Calculated properties

Compound & Space group & System & Method & Remark & Result \\
\hline
Hf2 In1 N1 & No. 194 & (10-12) facet & r2SCAN & - & surface energy 1.69 J/m2 \\
Ba5 I3 Te3 & No. 12 & (2 0 1) facet & r2SCAN & - & work function 1.99 eV \\
Ga2AlAsTe3 & Cm & (010) surface & r2SCAN & - & surface energy 0.29 J/m2 \\
Cs2 In2 O16 Te6 & No. 2 & - & r2SCAN & - & magnetic moment 0.00 μB/atom \\
zircon-type DyAsO$_4$ & - & - & HSE06 & 4f levels left out & calculated band gap 6.14 eV \\
Fe1 Rh4 Si2 & No. 166 & - & r2SCAN & the magnetic order is undecided & magnetic moment 0.61 μB/atom \\
Mn1 Ni4 & No. 65 & - & r²SCAN, at 300 K with vibrations & - & volume at 300 K with vibrations by r2SCAN 11.18 Å³ per atom \\
Ga2 Gd1 Pt2 & No. 129 & - & r2SCAN & - & magnetic moment 0.00 μB/atom \\
CaAl2O4 & P63 & - & Boltzmann equation in r²SCAN & - & share of the lattice thermal conductivity that is tunnelling between modes at 300 K by the Boltzmann equation in r2SCAN 33.06 %; mean width of the phonons, as a share of their frequency, in r2SCAN at 300 K 2.3 %; mean lattice thermal conductivity at 300 K by the Boltzmann equation in r2SCAN 2.48 W/(m K) \\
AlSiP3 & Pnma & - & r2SCAN & - & formation energy -0.38 eV/atom \\
B4 O7 Pb1 & No. 31 & - & a photodiode's simulation (drift-diffusion, with HSE06's gap and AMSET on r²SCAN's bands) & for evenly absorbed light, since the calculation absorbs none & photodiode bandwidth 2.89 GHz; saturation current density 2780.8 A/cm² \\
B1 Ge3 V5 & No. 193 & - & r2SCAN & - & shear modulus 127 GPa; Young's modulus 289 GPa \\